Within r2SCAN+SOC, the Hf(Zr) defect (14-fold site) in Zr5Al2Sn (Fmmm, orthorhombic) (substituted fraction x = 1/20) (remark: doubtful: it includes the strain energy of another functional's geometry) is found to have a substitution energy of 0.13 eV.
Within LDA, the (001) surface of V11Mo (Immm) (6.3 Å film) is found to have a computed band gap of 0.00 eV.